First-principles data

Within r2SCAN meta-GGA, Sn2Au (space group Fm-3m) is found to have an energy of formation of -0.03 eV per atom. When Sn2Au (Pbca) is measured, the formation enthalpy is -10.14 kcal/mol (298.15 K).

CuAlPd2 (space group Pmmm) (m/n superlattice, m = 3, n = 3) was studied in GGA-PBEsol, where its energy of formation equals -0.58 eV per atom.

RhCu4 (space group I4/m) was studied in BEEF-vdW, where its energy of formation equals 0.02 eV per atom.

Within HSE06 hybrid DFT, Ta2SnMoS6Se2 (space group Pm) (1 + 1 superlattice) (remark: doubtful: it includes the strain energy of another functional's geometry) is found to have an energy of formation of -0.69 eV per atom.

Within DFT-LDA, ordered Hf2Zr0.5Ti0.5N (space group Cmmm) (m/n superlattice, m = 2, n = 2) is found to have an energy of formation of -1.06 eV per atom.

Sr4BiSbBr2 (space group P2/m) (1 + 1 superlattice) was studied in GGA-PBEsol, where its energy of formation equals -1.46 eV per atom.

CuAgRbCsTe2 (space group P-6m2) (m/n superlattice, m = 2, n = 2) was studied in r2SCAN meta-GGA, where its energy of formation equals -0.72 eV per atom.

Within GAM, AlNb (space group I4_1/amd) (remark: doubtful: it includes the strain energy of another functional's geometry) is found to have an energy of formation of -0.25 eV per atom.

Within optPBE-vdW, IrFeTi2 (space group Fm-3m) is found to have an energy of formation of -0.70 eV per atom.

Within GGA-PBEsol, GaZnTi (space group P6_3/mmc) is found to have an energy of formation of -0.38 eV per atom.

Within SevenNet-l3i5 (machine-learned potential), InNb2Ta (space group P2/c) (m/n superlattice, m = 2, n = 2) is found to have an energy of formation of 0.24 eV per atom.

Co3Ni (space group C2/m) was studied in DFT-LDA (remark: doubtful: it includes the strain energy of another functional's geometry), where its energy of formation equals 0.03 eV per atom.

Within HSE06 hybrid DFT, HfTiV6 (space group P21/m) (2 + 2 superlattice) is found to have an energy of formation of 0.06 eV per atom.

Within r2SCAN meta-GGA, MgGa2Se4 (space group P-42m) is found to have an energy of formation of -0.92 eV per atom.

Within GGA-PBEsol, AlSn2Ni2 (space group P-3m1) is found to have an energy of formation of -0.26 eV per atom.

tetragonal Cr2B was studied in optB88-vdW (remark: doubtful: it includes the strain energy of another functional's geometry), where its energy of formation equals -0.32 eV per atom.

Within GGA-PBEsol, BiInCdSe (space group R3m) is found to have an energy of formation of -0.21 eV per atom.

NiCoPdMoGe2 (space group P4mm) (m/n superlattice, m = 1, n = 1) was studied in GGA-PBEsol, where its energy of formation equals -0.25 eV per atom.

Within HSE06 hybrid DFT, ordered Cs0.5Rb1.5PtBiSb (space group Cm) (m/n superlattice, m = 2, n = 2) is found to have an energy of formation of -0.52 eV per atom.

Within r2SCAN meta-GGA, Ge2AsP (space group Amm2) (1 + 1 superlattice) is found to have an energy of formation of 0.10 eV per atom.

CoScBC (space group Pmm2) (m/n superlattice, m = 1, n = 1) was studied in rVV10 (remark: doubtful: it includes the strain energy of another functional's geometry), where its energy of formation equals -0.31 eV per atom.

InAuGeSe2S2 (space group C2) (m/n superlattice, m = 1, n = 1) was studied in SevenNet-l3i5 (machine-learned potential), where its energy of formation equals -0.28 eV per atom.

ordered TiSi0.5Ge0.5 (space group Pmc2_1) (m/n superlattice, m = 1, n = 1) was studied in GGA-PBEsol, where its energy of formation equals -0.75 eV per atom.

Within RPA@PBEsol, FeWTa2 (space group P4/mmm) (remark: doubtful: it includes the strain energy of another functional's geometry) is found to have an energy of formation of -0.10 eV per atom.